Simulation summary

r2SCAN predicts that the (110) surface of InAu2Sb (P4/mmm) (5.6 Å film) has a specific surface energy of 0.47 J m-2.

HSE06 gives a Cl-on-S substitution (site 2 of 3) in Y3CuGeS7 (P63) (1 in 28) an a of 9.803 Å, a c lattice constant of 5.917 Å, a mean distance between the dopant and the closest atom of 2.709 Å and a relative change in volume per atom of 0.878 %.